orthorhombic BeAlCrO$_4$ (Pnma, No. 62), temperature: 600 by r2SCAN+U (remark: without scattering by spins) -> r2SCAN+U Boltzmann-transport lattice thermal conductivity κ$_l$ along the highest-κ direction at 600 K 19.46 W/m-K, orientation-averaged κ$_{ph}$ at 600 K with all elements monoisotopic (Boltzmann transport, r2SCAN with a Hubbard U correction) 17.73 W/m-K, κ$_L$ along a at 600 K (BTE, r2SCAN+U) 14.26 W/m-K, lattice thermal conductivity along the b axis at 600 K (BTE, r2SCAN+U) 19.46 W/m-K, c-axis lattice thermal conductivity at 600 K from the Boltzmann transport equation with r2SCAN+U 19.09 W/m-K
orthorhombic Zr$_2$AlSi (Amm2, No. 38) by r2SCAN+rVV10 -> density 5.28 g/cc, E$_{compound}$ − E$_{competing}$ phases 29 meV/atom, cohesive energy E$_c$ 5.92 eV/atom, N(E$_F$) 0.48 per eV per atom